Simulation summary

## SiGe:C (F-43m, N_C = 2.2×10²⁰ cm⁻³, 0.926% of Si sites), ordered alloy, periodic array of neutral dopants, at the undoped r2SCAN lattice, site symmetry -43m
r²SCAN results
remark: not checked against measurements
mean nearest-neighbor distance of C: 2.100 Å
displacement of C from the lattice site: 0.00 Å
mean nearest-neighbor distance of the replaced atom in the undoped host: 2.402 Å

## InP:C (F-43m, N_C = 6.1×10²⁰ cm⁻³, 3.12% of In sites), periodic array of neutral dopants, at the undoped r2SCAN+rVV10 lattice, site symmetry 3m
r²SCAN results
remark: not checked against measurements; another form is close in energy, and other methods may prefer it
mean nearest-neighbor distance of C: 2.174 Å
shortest nearest-neighbor distance of C: 1.863 Å
longest nearest-neighbor distance of C: 3.106 Å
displacement of C from the lattice site: 0.73 Å
magnetic moment per dopant: 1 μB
mean nearest-neighbor distance of the replaced atom in the undoped host: 2.549 Å

## SiGe (F-43m) with C on 3.12% of the Ge sites (7.3×10²⁰ cm⁻³), ordered alloy, periodic array of neutral dopants, at the undoped r2SCAN lattice, site symmetry -43m
r²SCAN results
remark: not checked against measurements
mean nearest-neighbor distance of C: 2.033 Å
displacement of C from the lattice site: 0.00 Å
mean nearest-neighbor distance of the replaced atom in the undoped host: 2.402 Å

## Si3Ge (P-4m2) with C on 6.25% of the Ge sites (7.5×10²⁰ cm⁻³), ordered alloy, periodic array of neutral dopants, at the undoped r2SCAN lattice, site symmetry -42m
r²SCAN results
remark: not checked against measurements
mean nearest-neighbor distance of C: 2.023 Å
displacement of C from the lattice site: 0.00 Å
mean nearest-neighbor distance of the replaced atom in the undoped host: 2.396 Å

## C-doped Si₃Ge (P-4m2, 2.08% of Ge sites substituted, 2.5×10²⁰ cm⁻³), ordered alloy, periodic array of neutral dopants, at the undoped r2SCAN lattice, site symmetry -42m
r²SCAN results
remark: not checked against measurements
mean nearest-neighbor distance of C: 2.020 Å
displacement of C from the lattice site: 0.00 Å
mean nearest-neighbor distance of the replaced atom in the undoped host: 2.396 Å

## GaAs:C (F-43m, N_C = 8.1×10²⁰ cm⁻³, 3.7% of Ga sites), periodic array of neutral dopants, at the undoped r2SCAN lattice, site symmetry -43m
r²SCAN results
remark: not checked against measurements
mean nearest-neighbor distance of C: 2.172 Å
displacement of C from the lattice site: 0.00 Å
mean nearest-neighbor distance of the replaced atom in the undoped host: 2.454 Å